Pt3B (space group P2221), Ga substituting for B, 1 in 8 by DFT (r2SCAN) → mean density of states in a window of roughly ±0.4 eV centred on EF 0.459 states/eV per atom
NiCo2Ti (space group P4/mmm), neutral Co vacancy, 32-atom cell by DFT (PBEsol) → mean density of states in a window of roughly ±0.4 eV centred on EF 1.004 states/eV per atom, spin polarisation in the vicinity of the Fermi level -44.30 %, M_tot per cell 12.04 μB, maximum local spin moment 1.030 μB
AlGaIn4Sb6 (space group Pmm2) by SCAN+rVV10 (remark: doubtful) → mean density of states in a window of roughly ±0.4 eV centred on EF 0.445 states/eV per atom
MnW2Ti (space group P4/nmm), Mo substituting for Mn, 12.5% Mo by vdW-DF2 → mean density of states in a window of roughly ±0.4 eV centred on EF 0.688 states/eV per atom